compound & symmetry & system & method & result & experiment \\
\hline
rock salt InSb & Fm$\bar{3}$m & - & MS2 & density of states within about 0.2 eV of the Fermi energy 0.606 states/eV per atom; shear modulus (VRH average) 10.51 GPa; Young's modulus E in the Hill approximation 29.72 GPa; elastic stiffness constant C$_{11}$ 124.5 GPa; elastic stiffness constant C$_{12}$ 23.55 GPa; elastic stiffness constant C$_{44}$ 0.37 GPa & InSb (F-43m): shear modulus = 23 GPa (isotropic average); InSb (zincblende, F-43m): Young's modulus = 61.9 GPa (isotropic polycrystal average) \\
Sr$_2$N & R$\bar{3}$m & +1.6% uniaxial strain parallel to [0001] & PBEsol & density of states within about 0.2 eV of the Fermi energy 0.312 states/eV per atom; Fermi velocity averaged over the Fermi surface 4.767 10⁵ m/s; strain energy 0.938 meV per atom; uniaxial tensile stress (negative in compression) 0.680 GPa & - \\
InSnTe2 & P4/mmm & - & LAK & density of states within about 0.2 eV of the Fermi energy 0.396 states/eV per atom; Fermi velocity averaged over the Fermi surface 6.068 10⁵ m/s & - \\
WMo$_3$ & Cmmm & -4.5% uniaxial strain parallel to [010] & PBE & density of states within about 0.2 eV of the Fermi energy 0.611 states/eV per atom; Fermi velocity averaged over the Fermi surface 7.263 10⁵ m/s & - \\
Te & Pm$\bar{3}$m & -1% (001) biaxial strain & rSCAN & density of states within about 0.2 eV of the Fermi energy 0.537 states/eV per atom; Fermi velocity averaged over the Fermi surface 16.09 10⁵ m/s; strain energy 2.584 meV per atom; mean biaxial stress (tension positive) -1.159 GPa & - \\
Ca$_3$In & Fm$\bar{3}$m & - & PBEsol & density of states within about 0.2 eV of the Fermi energy 0.701 states/eV per atom; Fermi velocity averaged over the Fermi surface 3.991 10⁵ m/s & - \\
VW3MoC4N & Cm & +1.5% uniaxial strain along [100] & r²SCAN & density of states within about 0.2 eV of the Fermi energy 0.145 states/eV per atom; strain energy 5.420 meV per atom; uniaxial tensile stress (negative in compression) 11.53 GPa & - \\
TaNbC & P3m1 & +2% uniaxial strain parallel to [1$\bar{1}$00] & PBEsol & density of states within about 0.2 eV of the Fermi energy 0.323 states/eV per atom; Fermi velocity averaged over the Fermi surface 3.173 10⁵ m/s; strain energy 5.857 meV per atom; uniaxial tensile stress (negative in compression) 6.887 GPa & - \\
Cu$_2$GeSnO$_4$ & P4mm & - & LDA+U & density of states within about 0.2 eV of the Fermi energy 0.313 states/eV per atom & - \\
CuZnO$_2$ & C2/m & - & PBE & density of states within about 0.2 eV of the Fermi energy 0.587 states/eV per atom & - \\
Y$_2$PtZn & P4/mmm & - & PBE & density of states within about 0.2 eV of the Fermi energy 0.596 states/eV per atom; Fermi velocity averaged over the Fermi surface 4.560 10⁵ m/s; shear modulus (VRH average) 36.47 GPa; Young's modulus E in the Hill approximation 94.72 GPa; elastic stiffness constant C$_{11}$ 130.0 GPa; elastic stiffness constant C$_{12}$ 62.74 GPa & - \\
CaAl$_2$PbO$_6$ & P4/mmm & at p = 1.5 GPa & LAK & density of states within about 0.2 eV of the Fermi energy 0.537 states/eV per atom & - \\
IrPtO$_4$ & P$\bar{3}$m1 & -1.6% (0001) biaxial strain & LDA & density of states within about 0.2 eV of the Fermi energy 0.436 states/eV per atom & - \\
TiAl & P$\bar{6}$m2 & - & PBE & density of states within about 0.2 eV of the Fermi energy 1.237 states/eV per atom; Fermi velocity averaged over the Fermi surface 2.953 10⁵ m/s & - \\
VPt$_2$Se$_6$ & C2/m & - & PBE+rVV10L & density of states within about 0.2 eV of the Fermi energy 0.461 states/eV per atom; spin polarization near the Fermi level 65.59 %; maximum spin magnetic moment on a single atom 1.463 μ_B & - \\
MoVP2F2 & P-6m2 & - & LDA & density of states within about 0.2 eV of the Fermi energy 0.957 states/eV per atom; maximum spin magnetic moment on a single atom 0.000 μ_B & - \\